PBEsol ΔSCF on r²SCAN+rVV10 geometries gives a C atom (bonded to 3 H and C; 2.3 Å above the adsorbate-free surface's top heavy atom) of intact adsorbed InEt3 on (101)-oriented α-cristobalite SiO2 with a single-silanol surface concentration of 4.9 × 10¹⁴ cm⁻² (coverage 0.61 per nm²) (remark: its lab check passed, but had no case like this) a binding energy E_b of the carbon 1s level with respect to the vacuum level of the surface without adsorbates (calibrated to one measured line) of 289.97 eV.